Calculated properties

formula, space group, system, functional, remark, formation energy [eV/atom], experiment
MgSc5CuNi5, "Cm, no. 8", -, DFT (r2SCAN), -, -0.40, -
Ba4CaMg3Ge4, Pm, -, PET-OMAD-S (machine-learned potential), -, -0.54, -
calcium nitride, "P-3m1, no. 164", -, MS2, doubtful: it includes the strain energy of another functional's geometry, -0.69, "Ca3N2 (Ia-3): formation enthalpy = -426 kJ/mol, or -0.883 eV/atom (298 K)"
BaSrMgH6, "P3m1, no. 156", -, PET-OMAD-S+D3(BJ) (machine-learned potential), -, -0.55, -
LaScP2, R-3m, -, hybrid DFT (HSE06), doubtful: it includes the strain energy of another functional's geometry, -1.68, -
La2Pd2SiGe3, "Amm2, no. 38", -, DFT (r2SCAN), -, -0.88, -
La6Mn2InGaS14, "P3, no. 143", -, hybrid DFT (HSE06), not the ground state, -1.90, -
ZnInPS, R3m, -, DFT (r2SCAN), -, -0.62, -
Ba2CuPd5O8, "P-4m2, no. 115", -, DFT (r2SCAN), doubtful, -1.20, -
Ti6CN3, "P2_1/m, no. 11", -, rVV10, doubtful: it includes the strain energy of another functional's geometry, -1.27, -
VNiGe, Pnma, -, DFT (r2SCAN), -, -0.35, -
HfTiNi, "Pnma, no. 62", -, r²SCAN+rVV10, -, -0.34, -
Ta5Pt3, "Cmmm, no. 65", -, hybrid DFT (HSE06), doubtful: it includes the strain energy of another functional's geometry, -0.54, -
InGa2V3C3Ge3, -, sheet, MACE-MPA-0 (machine-learned potential), -, 0.31, -
WSi4C5, "R3m, no. 160", -, rev-vdW-DF2, doubtful: it includes the strain energy of another functional's geometry, -0.05, -
GaAl2B2P3N2, "Imm2, no. 44", -, PET-MAD-S 1.6 (machine-learned potential), -, -0.26, -
NbCu2, I4/mmm, -, DFT (r2SCAN), -, 0.07, -
ordered W0.2Mo0.8Rh, "P4/mmm, no. 123", -, WC, -, -0.19, -
Bi2Sb2S3Te3, P2/m, -, r²SCAN+D4, -, -0.27, -
PdAu2Ag5, Pbam, -, DFT (r2SCAN), -, -0.09, -
sodium tungstate, "R-3, no. 148", -, DFT (r2SCAN), -, -2.29, Na2WO4 (Fd-3m): formation enthalpy = -1543.9 kJ/mol
Ni5As, "C2/m, no. 12", -, PET-OMat-S (machine-learned potential), -, -0.10, -
Ti5Ru, "P6_3/mmc, no. 194", -, PET-OMat-S (machine-learned potential), -, -0.18, -
SrTiF6, R-3m, -, DFT (PBEsol), -, -3.64, -
In4NPAs2, "Pmm2, no. 25", -, PET-OMAD-S (machine-learned potential), -, -0.05, -
Ta4Mn6NiAu, "P-3m1, no. 164", -, hybrid DFT (HSE06), "doubtful: a missing or small moment may come from starting with too little spin, or none", 0.79, -
Pd2Cu7AlSn2, Imm2, -, hybrid DFT (HSE06), doubtful: it includes the strain energy of another functional's geometry, -0.26, -
OsTlO3, "R-3, no. 148", -, DFT (PBEsol), -, -0.93, -
CoPt3Ni3, "R3m, no. 160", -, GAM, doubtful: it includes the strain energy of another functional's geometry, 0.04, -
In4TeSe2S, -, sheet, PET-MAD-S 1.6 (machine-learned potential), -, -0.61, -
LaGa3Al, "I4mm, no. 107", -, DFT (PBEsol), -, -0.49, -
Mg2Zn6Se3STe4, Fmm2, -, DFT (r2SCAN), -, -0.82, -